Simulation summary

| formula | space group | system | functional | remark | overall reaction energy per atom removed [eV] |
|---|---|---|---|---|---|
| ZnF₂(110) slab | - | reaction Zn* + 2 F* + NMe3(g) → Zn vacancy + ZnF2(NMe3)(g) at a top Zn atom (originally bonded to 5 F), surface unit cell of 1.65 nm² | RPBE//r²SCAN+rVV10 | not checked against measurements | 1.20 |
| fluorinated rutile SnO₂(110) (9.3 F/nm²) | - | reaction Sn* + 4 F* + CO(g) → Sn vacancy + SnF4(CO)(g) at a top Sn atom (originally bonded to 5 O and 1 F), surface unit cell of 1.29 nm² | rev-vdW-DF2//r²SCAN+rVV10 | not checked against measurements; sensitive to the slab's thickness | 4.43 |
| crystalline MgF₂ | P42/mnm | etch reaction MgF2(s) + 2 CH3CN(g) → MgF2(CH3CN)2(g) | HSE06-D3(BJ)//r²SCAN+rVV10 | only r2SCAN+rVV10 has a lab check's verdict | 2.47 |
| β-PbF2(111) | - | reaction Pb* + 2 F* + HCOOH(g) → Pb vacancy + PbF(HCOO)(g) + HF(g) at a top Pb atom (originally bonded to 7 F), 1.35 nm² cell | HSE06-D3(BJ)//r²SCAN+rVV10 | r2SCAN+rVV10 missed its lab check on which materials etch; may include a rearrangement of the surface; the vacancy's form may be peculiar to r2SCAN+rVV10 | 2.94 |